Computed values

Compound, Symmetry, System, Functional, Lattice thermal conductivity (a) [W/(m K)], Lattice thermal conductivity (b) [W/(m K)], Lattice thermal conductivity (c) [W/(m K)]
tetragonal BaGd₂Sc₂O₇, "P4₂/mnm, no. 136", evaluated at temperature T = 600 K, DFT (r2SCAN), 2.2, 2.2, 2.1